DFT results

gas-phase reaction GeH4 + CH3SH → GeH3SCH3 + H2
functional: ωB97X-D3(BJ)
interatomic distance R(Ge-S) of the newly created bond in the first product: 2.20 Å
Mayer bond order between the newly bonded Ge and S atoms in the first product: 1.05
q_Hirshfeld(Ge) in product 1: 0.27 e
newly formed H–H bond length in the second product: 0.76 Å
Mayer bond order of the new H-H bond in the second product: 1.00